Calculated properties

[vdW-DF2] Mo(CO)₆ on unpassivated, bare Ta(110), coverage 0.81 per nm², intact: shortest adsorbate–surface Mo–Ta distance = 2.86 angstrom
[vdW-DF2] MoF₆/θ-TaN(0001) with a full monolayer of NH on the next-layer N positions, coverage 1.12 per nm², intact (remark: an idealized termination; a bond of the surface opens): shortest adsorbate–surface Mo–Ta distance = 2.73 angstrom